Simulation summary

* amorphous In-Ga-Zn oxide (In:Ga:Zn = 5:1:6), O atom (of those within 4 Å) whose 1s level changes most at an O vacancy holding one H (charge +1): HSE06 on r2SCAN geometries (remark: such values missed their lab check; a learned potential made the glass; some sites include a lasting rearrangement of the glass) mean magnitude of the ¹⁷O quadrupolar coupling constant C_Q over 21 sites 3.51 MHz, lower end of the range of ¹⁷O C_Q magnitudes across 21 sites 1.54 MHz, ¹⁷O NMR quadrupolar coupling magnitude abs(C_Q), highest of 21 sites 6.71 MHz, SD (1σ) of abs(C_Q) for ¹⁷O over 21 sites 1.42 MHz, average absolute ¹⁷O quadrupole coupling constant C_Q for the 3 sites where O is bonded to 2 In and 1 Ga 4.73 MHz, average absolute ¹⁷O quadrupole coupling constant C_Q for the 3 sites where O is bonded to 2 In and 1 Zn 5.24 MHz
* amorphous In-Zn oxide (In:Zn = 1:5), hydroxyl's O at interstitial H (charge -1; with two electrons trapped on metals): LAK on r2SCAN geometries (remark: such values missed their lab check; a learned potential made the glass; most sites may ionize in a larger cell; some sites include a lasting rearrangement of the glass; most sites are probably less stable than at charge +1) mean magnitude of the ¹⁷O quadrupolar coupling constant C_Q over 24 sites 5.21 MHz, lower end of the range of ¹⁷O C_Q magnitudes across 24 sites 3.31 MHz, ¹⁷O NMR quadrupolar coupling magnitude abs(C_Q), highest of 24 sites 7.35 MHz, SD (1σ) of abs(C_Q) for ¹⁷O over 24 sites 1.12 MHz, average absolute ¹⁷O quadrupole coupling constant C_Q for the 8 sites where O is bonded to 1 In and 2 Zn 4.77 MHz, average absolute quadrupolar coupling constant C_Q of O-17, 3 sites bonded to 2 Zn 5.62 MHz
* amorphous InZnO_x (In/Zn = 2/1), O atom (of those within 4 Å) whose 1s level changes most at an O vacancy holding one H (charge +1): HSE06 on r2SCAN geometries (remark: such values missed their lab check; a learned potential made the glass; some sites aren't minima in HSE06; some sites include a lasting rearrangement of the glass) mean magnitude of the ¹⁷O quadrupolar coupling constant C_Q over 24 sites 3.05 MHz, lower end of the range of ¹⁷O C_Q magnitudes across 24 sites 0.61 MHz, ¹⁷O NMR quadrupolar coupling magnitude abs(C_Q), highest of 24 sites 5.77 MHz, SD (1σ) of abs(C_Q) for ¹⁷O over 24 sites 1.41 MHz, average absolute quadrupolar coupling constant C_Q of O-17, 6 sites bonded to 3 In 4.72 MHz, average absolute ¹⁷O quadrupole coupling constant C_Q for the 6 sites where O is bonded to 3 In and 1 Zn 2.27 MHz
* amorphous InGaO_x (In/Ga = 1/2), hydroxyl's O at interstitial H (charge +1): HSE06 on r2SCAN geometries (remark: such values missed their lab check; a learned potential made the glass; some sites aren't minima in HSE06; some sites include a lasting rearrangement of the glass) mean magnitude of the ¹⁷O quadrupolar coupling constant C_Q over 32 sites 5.78 MHz, lower end of the range of ¹⁷O C_Q magnitudes across 32 sites 2.97 MHz, ¹⁷O NMR quadrupolar coupling magnitude abs(C_Q), highest of 32 sites 8.44 MHz, SD (1σ) of abs(C_Q) for ¹⁷O over 32 sites 1.33 MHz, average absolute quadrupolar coupling constant C_Q of O-17, 7 sites bonded to 2 Ga 6.57 MHz, average absolute ¹⁷O quadrupole coupling constant C_Q for the 7 sites where O is bonded to 2 In and 1 Ga 4.33 MHz
* amorphous In-Ga-Zn oxide (In:Ga:Zn = 1:3:6), O atom (of those within 4 Å) whose 1s level changes most at an O vacancy holding two H (charge 0): LAK on r2SCAN geometries (remark: such values missed their lab check; a learned potential made the glass; some sites include a lasting rearrangement of the glass) mean magnitude of the ¹⁷O quadrupolar coupling constant C_Q over 8 sites 3.80 MHz, lower end of the range of ¹⁷O C_Q magnitudes across 8 sites 2.44 MHz, ¹⁷O NMR quadrupolar coupling magnitude abs(C_Q), highest of 8 sites 5.54 MHz, SD (1σ) of abs(C_Q) for ¹⁷O over 8 sites 1.11 MHz
* amorphous Ga2O3, O atom (of those within 4 Å) whose 1s level changes most at an O vacancy holding two H (charge 0): LAK on r2SCAN geometries (remark: such values missed their lab check; a learned potential made the glass) mean magnitude of the ¹⁷O quadrupolar coupling constant C_Q over 8 sites 5.33 MHz, lower end of the range of ¹⁷O C_Q magnitudes across 8 sites 4.15 MHz, ¹⁷O NMR quadrupolar coupling magnitude abs(C_Q), highest of 8 sites 6.25 MHz, SD (1σ) of abs(C_Q) for ¹⁷O over 8 sites 0.68 MHz
* amorphous GaZnO_x (Ga/Zn = 5/1), O atom (of those within 4 Å) whose 1s level changes most at an O vacancy holding one H (charge -1; with two electrons trapped on metals): DFT-r2SCAN (remark: such values missed their lab check; a learned potential made the glass; some sites include a lasting rearrangement of the glass) average absolute quadrupolar coupling constant C_Q of O-17, 15 sites bonded to 3 Ga 5.07 MHz
* amorphous In-Zn oxide (In:Zn = 5:1), O atom (of those within 4 Å) whose 1s level changes most at an O vacancy (charge 0): LAK on r2SCAN geometries (remark: such values missed their lab check; a learned potential made the glass; most sites may ionize in a larger cell; some sites aren't minima in HSE06; some sites include a lasting rearrangement of the glass) average absolute ¹⁷O quadrupole coupling constant C_Q for the 8 sites where O is bonded to 3 In and 1 Zn 2.30 MHz, average absolute quadrupolar coupling constant C_Q of O-17, 4 sites bonded to 4 In 2.26 MHz